Computed values

acac* + H₂O* → Hacac* + OH* on Rh(111), Hacac: acetylacetone (enol), acac: acetylacetonate; RPBE//rev-vdW-DF2 (remark: the saddle is mainly another motion than the bond's breaking); activation barrier with respect to the separately adsorbed reactants 0.45 eV
reaction of adsorbed cyclo[C(C(C)(CH₂))CCHC(CH₂)CHCH] with adsorbed O to adsorbed cyclo[C(C(C)(CH₂))CCC(CH₂)CHCH] and OH on Ru(10-15); r2SCAN+rVV10//rev-vdW-DF2 (remark: the same calculation in rev-vdW-DF2 missed its lab check; a lower minimum lies just before the saddle); activation barrier with respect to the separately adsorbed reactants 1.52 eV
the reaction CH2C(O)CHC* + O* → CHC(O)CHC* + OH* on Mo(110); r2SCAN+rVV10//rev-vdW-DF2 (remark: the same calculation in rev-vdW-DF2 missed its lab check); activation barrier with respect to the separately adsorbed reactants 1.63 eV
*Co(CH₂CHCH₂)(CO)₃ + *O → *Co(CH₂CHCH)(CO)₃ + *OH on Co(0001); optB88-vdW//rev-vdW-DF2 (remark: the same calculation in rev-vdW-DF2 missed its lab check); activation barrier with respect to the separately adsorbed reactants 1.12 eV
the reaction CHCHC(CHC)CHCH* + O* → CHCHC(CHC)CHC* + OH* on Ni(111); r2SCAN+rVV10//rev-vdW-DF2 (remark: the same calculation in rev-vdW-DF2 missed its lab check); activation barrier with respect to the separately adsorbed reactants 1.25 eV
the reaction N2H4* + F* → NH2NH* + HF* on Ir(111) precovered with 7.8 F per nm², 1.03 nm² cell; r2SCAN+rVV10//rev-vdW-DF2 (remark: the same calculation in rev-vdW-DF2 missed its lab check on clean surfaces' barriers; a lower minimum lies just before the saddle); activation barrier with respect to the separately adsorbed reactants 0.56 eV
the reaction N2H4* + Cl* → NH2NH* + HCl* on W(110); RPBE//rev-vdW-DF2; activation barrier with respect to the separately adsorbed reactants 1.49 eV
reaction Ti(C2H5)CpCl2* + H* → TiCpCl2* + C2H6* on Al-terminated Al3Ti(110); rev-vdW-DF2 (remark: this method missed its lab check; a bond is so stretched that an adsorbate may be little more than its pieces; the barrier may be far too high, as the path may not begin at the reactant's lowest pose; the path may not begin at the reactant's pose); activation barrier with respect to the separately adsorbed reactants 0.90 eV
*Si₂H₆ + *I → *SiH₃SiH₂ + *HI on Cu(111); RPBE//rev-vdW-DF2 (remark: an adsorbate has partly split; close to its periodic image, so may depend on the cell's size; only an estimate, as no saddle converged); activation barrier with respect to the separately adsorbed reactants 1.53 eV
Al(C₂H₅)* + H* → Al* + C₂H₆* on Al/Co-terminated CoAl(110); rev-vdW-DF2 (remark: this method missed its lab check); activation barrier with respect to the separately adsorbed reactants 1.88 eV
the reaction H2O* + Cl* → HCl* + OH* on Si-terminated hexagonal MoSi2(10-11); r2SCAN+rVV10//rev-vdW-DF2 (remark: the same calculation in rev-vdW-DF2 missed its lab check); activation barrier with respect to the separately adsorbed reactants 0.53 eV
MoF₅* + SiI₃* -> MoF₄* + SiFI₃* on Si-terminated Mo₃Si (110); RPBE//rev-vdW-DF2; activation barrier with respect to the separately adsorbed reactants 1.41 eV
reaction TaCl* + H* → Ta* + HCl* on Al-terminated Al₃Ta(110); optB88-vdW//rev-vdW-DF2 (remark: the same calculation in rev-vdW-DF2 missed its lab check; a lower minimum lies just before the saddle; the top lies below the separated reactants or products); activation barrier with respect to the separately adsorbed reactants 2.09 eV
the reaction Ti(N(CH3)2)3(Cp)* + H* → Ti(N(CH3)2)2(Cp)* + HN(CH3)2* on Si-terminated C54-TiSi2(111); r2SCAN+rVV10//rev-vdW-DF2 (remark: the same calculation in rev-vdW-DF2 missed its lab check; the saddle is only one stage's, and another may be higher; DFT didn't follow the whole path); activation barrier with respect to the separately adsorbed reactants 0.92 eV
the reaction Ru(CH3)Cl3* + H* → RuCl3* + CH4* on Al-terminated RuAl(100); r2SCAN+rVV10//rev-vdW-DF2 (remark: the same calculation in rev-vdW-DF2 missed its lab check); activation barrier with respect to the separately adsorbed reactants 0.68 eV
reaction TiCpCl3* + Al* → TiCpCl2* + AlCl* on Al-terminated γ-TiAl(110); optB88-vdW//rev-vdW-DF2 (remark: the same calculation in rev-vdW-DF2 missed its lab check); activation barrier with respect to the separately adsorbed reactants 0.23 eV
RhCl(CO)₂(a) + H(a) → Rh(CO)₂(a) + HCl(a) step at the silicon-terminated (011) plane of the MnP-type phase of RhSi (indexed with b < a < c); rev-vdW-DF2 (remark: this method missed its lab check); activation barrier with respect to the separately adsorbed reactants 1.42 eV
reaction W(N(CH3)2)* + H* → W* + HN(CH3)2* on Si-terminated tetragonal WSi2(112); RPBE//rev-vdW-DF2 (remark: only an estimate, as no saddle converged); activation barrier with respect to the separately adsorbed reactants 1.85 eV
elementary step NH₃(ads) + F(ads) → NH₂(ads) + HF(ads) on the Si-terminated (10-12) surface of TaSi₂; RPBE//rev-vdW-DF2 (remark: the saddle is mainly another motion than the bond's breaking); activation barrier with respect to the separately adsorbed reactants 1.17 eV